Simulation summary

[DFT (r2SCAN)] lanthanum interstitial in amorphous Zn2SiO4, Fermi level at mid-gap (remark: not checked against measurements; a learned potential made the glass): thermodynamically stable charge state = 3 e
[DFT (r2SCAN)] IrSi [Pnma], interstitial sulfur, most stable site, S next to 1 Si and 3 Ir, host Si displaced off the lattice sites (remark: rough, from a coarse k-mesh): Ω_rel = 19.8 Å³
[hybrid DFT (HSE06)] α-Al2O3, molybdenum on the aluminum site, charge -1, spin 1, about C3 symmetry, nucleus: Mo with 6 O at 2.10 to 2.12 Å, part of the defect and with the most spin (remark: transition-metal guests' couplings missed their lab check; the orbital term is left out, and may be large): isotropic ⁹⁵Mo hyperfine coupling a = 98.6 MHz, anisotropic ⁹⁵Mo hyperfine constant b (A∥ = a + 2b) = 14.8 MHz
[BEEF-vdW on rescaled rev-vdW-DF2 geometries] Ag substituting for one Sc atom in the outermost atomic layer of Sc-terminated ScSi(010), axes c < a < b (remark: the same calculation in rev-vdW-DF2 missed its lab check on pure metals): substitution energy E_sub (Ag on the Sc site, elemental solid reference states) = 1.89 eV, ΔE_seg (this site minus the equivalent site at 4.8 Å depth) = -0.63 eV
[RPBE on r2SCAN geometries] Au [Fm-3m], dissolved Ca (remark: the same calculation in r2SCAN missed its lab check on differences between solutes): Q_vac (equilibrium, from the most stable site) = 0.59 eV
[LAK with a full core hole on r2SCAN geometries] amorphous Ga-Zn oxide (Ga:Zn = 1:5), O atom (neighbours Zn at 1.87 Å (which has 4 O), Zn at 1.92 Å (5 O), Zn at 1.92 Å (4 O), Zn at 2.08 Å (5 O)), defect-free, quenched sample 4, 1 eV broadening, energy scale calibrated to ZnO's measured peak (remark: not checked against measurements; a learned potential made the glass): σ_peak (O K-edge absorption, 1st of 4 peaks) = 1.06 Mb, O K-edge XAS peak cross-section (peak 2 of 4) = 0.85 Mb, O K-edge NEXAFS cross section at the 3rd of 4 maxima = 0.51 Mb, O K-edge XAS peak cross-section (peak 4 of 4) = 0.51 Mb
[r2SCAN+rVV10//rev-vdW-DF2] the reaction CH3OH* → CH2OH* + H* on Ru(0001) precovered with 1.9 chd per nm², 1.59 nm² cell, chd: 1,3-cyclohexadiene (remark: the same calculation in rev-vdW-DF2 missed its lab check on clean surfaces' barriers): intrinsic activation energy of the surface step, from the adsorbed reactant = 0.87 eV, activation energy of the reverse reaction from the separately adsorbed products = 1.21 eV
[hybrid DFT (HSE06)] diamond cubic Si [Fd-3m], Ga on Si's site next to interstitial Cr, in its lowest form at each charge: shift of the defect formation energy on -1.5% hydrostatic volume change, q = +1, Fermi level pinned at the valence band maximum = 106 meV, shift of the defect formation energy on +1.5% hydrostatic volume change, q = +1, Fermi level pinned at the valence band maximum = -103 meV, formation energy shift for q = +1 at E_F = E_V under -2% in-plane biaxial strain on (001), energetically preferred orientation = 184 meV, formation energy shift for q = +1 at E_F = E_V under +2% in-plane biaxial strain on (001), energetically preferred orientation = -76 meV, change in defect formation energy at -1% strain under uniaxial stress along [110] for charge state +1, most favorable orientation, Fermi level at the VBM = 78 meV, change in defect formation energy at +1% strain under uniaxial stress along [110] for charge state +1, most favorable orientation, Fermi level at the VBM = -22 meV
[one-shot HSE06 on r2SCAN+rVV10 orbitals and geometries] freestanding (101)-oriented nonpolar Pbcn ZrO2 thin film with a thickness of 5 cation layers, indexed on a 5.0 × 5.6 × 5.2 Å cell, bare (remark: this method missed its lab check; the Pbcn crystal isn't quite a minimum; it may have no barrier to the lower form; only metastable; the k-mesh can miss a band edge): ionization energy from the bulk VBM at the surface with the higher vacuum level = 7.30 eV, ionisation energy I from bulk E_v at the face with lower E_vac = 6.92 eV
[G0W0@ωB97X-D3(BJ)//ωB97X-D3(BJ)] gaseous GeF2Br, name: bromodifluorogermyl radical (remark: not checked against measurements): IE of occupied level 13, numbered from the top with degenerate levels merged = 19.0 eV, IE of occupied level 14, numbered from the top with degenerate levels merged = 19.5 eV, IE of occupied level 15, numbered from the top with degenerate levels merged = 25.1 eV, IE of occupied level 16, numbered from the top with degenerate levels merged = 36.5 eV, IE of occupied level 17, numbered from the top with degenerate levels merged = 37.0 eV
[PBEsol (partly with r2SCAN force constants) + T-matrix and Boltzmann transport] GaAs, titanium on the gallium site, charge -1, 2 unpaired electrons, no free-carrier scattering, 1e20 defects/cm³ (remark: the same calculation in r2SCAN missed its lab check on dopants that give free carriers; the defect's scattering is probably a little low; leaves out scattering by the defect's spin or reorientation; from a small supercell, whose images affect the defect strongly; the force constants are rough; sensitive to a small gap between the defect's levels): lattice thermal conductivity (LTC) at T = 200 K = 31.6 W m-1 K-1, lattice thermal conductivity (LTC) at T = 400 K = 17.2 W m-1 K-1, lattice thermal conductivity (LTC) at T = 600 K = 11.8 W m-1 K-1
[rev-vdW-DF2] the reaction CCHCHCC* → CCHCHC* + C* on Rh(100) (remark: this method missed its lab check): intrinsic activation energy of the surface step, from the adsorbed reactant = 0.86 eV
[RPBE//rev-vdW-DF2] reaction Ni(iPr-dad)2* → Ni(CH3CH(CH3)NCHCHNC(CH3)CH3)(iPr-dad)* + H* on Ni/Si-terminated NiSi(111) precovered with 1.3 N(CH3)2 per nm², 1.54 nm² cell, iPr-dad: 1,4-diisopropyl-1,4-diazabutadiene (remark: the reactant is unbound in this method, so this means little): intrinsic activation energy of the surface step, from the adsorbed reactant = 1.01 eV
[r2SCAN molecular dynamics] WS2, recoil event initiated on the tungsten sublattice, 2H polytype, bonded to 6 S, 150-atom cell at 0 K, at r2SCAN+rVV10's lattice, kicked along [-1 0.5 0.5 0.29], 24° from pointing at a bonded neighbour, on a line that passes 1.0 Å from the S atom 2.2 Å ahead (remark: not checked against measurements): excess energy of the relaxed damaged cell over the undamaged cell following a recoil of 20.6 eV = 9.57 eV
[DFT-PBEsol] Ir(111) with fcc-site O at one-quarter-monolayer coverage in a (2×2) arrangement, band of the bend of CH bonded to two C and Pt (mixed with the C-C stretch of CH bonded to two C and Pt; the highest in wavenumber of 6 such; one mode per cell) at the reacting site after the step Pt(MeCp)Me3 → C9H15Pt* + H* (Pt(MeCp)Me3 dissociates at a C-H bond of the ring's methyl), 1.0 nm² cell (remark: not checked against measurements; the product may have lower forms): out-of-plane IR intensity per cell = 0.4 km/mol
[LAK on r2SCAN geometries] amorphous In-Ga-Zn oxide (In:Ga:Zn = 1:2:1), Zn atom (bonded to 4 O; 3.28 Å from the defect) at an O vacancy (charge +2; the missing O was bonded to 2 In, 1 Ga and 1 Zn; nearest metals Ga at 2.1 Å, In at 2.3 Å, Zn at 2.6 Å, In at 3.1 Å and Zn at 3.3 Å) (remark: such values missed their lab check; a learned potential made the glass): zinc-67 quadrupolar coupling C_Q = 15.5 MHz
[hybrid DFT (HSE06)] HfO2 [Pca21], Ta on Hf's site next to Y on Hf's site, charge -1, spin 1/2, about C1 symmetry, nucleus: Hf with 7 O at 1.99 to 2.25 Å, 3.93 Å from the atom with the most spin (remark: the electron may be partly the host's own): N↑ − N↓ in the atom's Voronoi cell = 0.006 electrons, d-orbital spin population in the atom's PAW sphere = 0.005 electrons
[RPBE//rev-vdW-DF2] carbon-depositing step CCO* → CO* + C* on mixed aluminum/ruthenium-terminated RuAl(110): intrinsic activation energy of the surface step, from the adsorbed reactant = 0.42 eV
[RPBE//r2SCAN+rVV10] clean Si(001)-(2×1) surface, reaction SiH3Cl(g) → SiH2Cl* + H* (dissociative adsorption) at neighbouring atoms of two dimers in one row (bare Ge and bare Ge), 2.36 nm² cell (remark: not checked against measurements): energy of adsorption before reaction, with negative values for bound states = 0.20 eV
[PBEsol on HSE06 geometries] zinc blende SiC, iron on the silicon site, 3C polytype, charge +2, spin 1, about Td symmetry, nucleus: Si with 4 C at 1.87 to 1.92 Å, 3.11 Å from the atom with the most spin, mean of 12 alike (remark: may be spin-contaminated): N↑ − N↓ in the atom's Voronoi cell = 0.013 electrons
[RPBE//rev-vdW-DF2] surface reaction Ti(CH3)Cl3* → Ti(CH2)Cl3* + H* on silicon-terminated C54-TiSi2(111) precovered with 17.6 hydrogen atoms/nm², 1.36 nm² cell (remark: the surface itself rearranges; the layer rearranges into a higher form than its reference, and a lower one may exist; it may split as it lands; the layer has a lower arrangement that the search missed; the search may have missed a lower arrangement of the layer; may include a further rebuilding of the surface; the reactant is unbound in this method, so this means little): intrinsic activation energy of the surface step, from the adsorbed reactant = 1.53 eV
[r2SCAN ΔSCF on r2SCAN+rVV10 geometries] hydroxylated anatase TiO2(001), with 4.7 terminal OH per nm², surface Ti atom (bonded to 6 O; 1.4 Å below the adsorbate-free surface's top heavy atom) beside intact adsorbed Si(nPr)(OMe)3, coverage 0.78 per nm² (remark: its lab check passed, but had no case like this; the real surface's full reconstruction is left out; its calibration, in a metal, may not carry over; less sure for a transition metal in a compound): E_B(Ti 2p3/2) (adsorbate-free surface E_vac = 0, calibrated to one experimental line) = 463.32 eV
[PBE0-D3(BJ)//ωB97X-D3(BJ)] the gas-phase ligand exchange Si(CH3)3(N(CH3)2) + GeH4 → SiH(CH3)3 + GeH3N(CH3)2 (remark: not checked against measurements): enthalpy of activation at 298 K (singlet pathway, from separated reactants) = 156.0 kJ mol⁻¹
[DFT (r2SCAN)] zinc substituted for copper at the (112)[1-10] symmetrical tilt grain boundary in theta-CuAl2, substituting on the most open Cu site, one solute atom per 0.83 nm² (remark: not checked against measurements): segregation energy from substitutional solution in the CuAl2 bulk (negative when the solute is bound) = -0.12 eV
[PBEsol ΔSCF on r2SCAN+rVV10 geometries] clean (111) facet of bixbyite-structured In2O3, F atom (in F5W; bonded to W, and to In of the surface; one of 2 alike) of reacted WF6 (split into F5W (on In and O) and F (on In)), coverage 0.56 per nm² (remark: not checked against measurements; other products may be lower): chemical shift ΔE_b of the fluorine 1s binding energy relative to fluorine bonded to tungsten in WF6 vapour = -2.22 eV
[DFT (r2SCAN)] CdS [F-43m], brittle cleavage parallel to the (110) crystallographic plane, cut between atomic planes 2.08 Å apart, with Cd and S outermost on both sides: unrelaxed E_sep (opening δ = 0.15 Å) = 0.045 J/m², unrelaxed E_sep (opening δ = 0.3 Å) = 0.151 J/m², unrelaxed E_sep (opening δ = 0.45 Å) = 0.288 J/m², unrelaxed E_sep (opening δ = 0.56 Å) = 0.396 J/m², unrelaxed E_sep (opening δ = 0.6 Å) = 0.436 J/m², unrelaxed E_sep (opening δ = 0.8 Å) = 0.627 J/m²
[r2SCAN+rVV10] α-cristobalite SiO2(101) with 4.9 single silanols per nm², band of the Si-O stretch of OH bonded to Si (mixed with the motion of the slab's own bonds; bend of OH bonded to Si; the higher in wavenumber of 2 such; 5 modes per cell) at the reacting site before the step Sn-O-H* + HfCl4 → Sn-O-HfCl3* + HCl (earlier: SnCl4 binds at O-H and loses Cl as HCl, then H2O replaces the grafted group's Cl with OH, releasing HCl (three times)), 1.6 nm² cell (remark: such values missed their lab check in r2SCAN+rVV10): minimum harmonic wavenumber among the band's modes = 959 cm^-1, highest harmonic normal-mode frequency within the band = 1002 cm^-1, harmonic vibrational wavenumber for light polarised along the surface normal = 972 cm^-1, harmonic frequency ω as probed by a surface-parallel IR field = 978 cm^-1
[PBEsol on HSE06 geometries] AlN, carbon–oxygen defect pair (C_{N}–O_{N}), charge -1, spin 1/2, about Cs symmetry, nucleus: N with 4 Al at 1.86 to 1.91 Å, 1.9 Å from the atom with the most spin, mean of 2 alike (remark: this charge is never the stable one): ¹⁴N isotropic hyperfine coupling constant = 27.6 MHz, ¹⁴N dipolar HFCC A_dip (A∥ = A_iso + 2A_dip) = 1.46 MHz, ¹⁴N nuclear quadrupole coupling constant = 0.36 MHz, N↑ − N↓ in the atom's Voronoi cell = 0.046 electrons
[ωB97M-V/SMD//B3LYP-D4 with 12 explicit outer waters] the aqueous equilibrium [NiI(H2O)5]⁺ + I⁻ ⇌ [NiI2(H2O)4] + H2O (remark: this method missed its lab check; the method's mean absolute error on like measurements is 2.5 log units): log10 of the stability constant at 25 °C = -3.1, standard Gibbs energy of reaction (Δ_rG°) at 25 °C = 17.5 kJ mol⁻¹
[DFT-PBEsol] bare GaN(10-10), band of the antisymmetric deformation of CH3 bonded to Si (6 modes per cell) at the reacting site after the step SiMe3(NMe2) → SiMe3* + NMe2*, 1.0 nm² cell (remark: the product may have lower forms): intensity-weighted average harmonic wavenumber = 1390 cm^-1
[DD-PBE0 + transition-state theory with r2SCAN prefactors] interstitial H in amorphous In-Zn oxide (In:Zn = 2:1), 168-atom sample no. 7 (remark: a learned potential made the glass; the activation energy is too high, to judge by measurements): log10 of the pre-exponential factor of the diffusion coefficient in cm²/s, q = +1, from 100 to 400 °C = -1.6
[PBE0-D3(BJ)//ωB97X-D3(BJ)] the gas-phase abstraction Si(CH3)4 + O → Si(CH2)(CH3)3 + OH (remark: the same calculation in ωB97M-V missed its lab check on activation energies): ΔH‡(298 K) relative to separated reactants on the triplet surface = -2.1 kJ mol⁻¹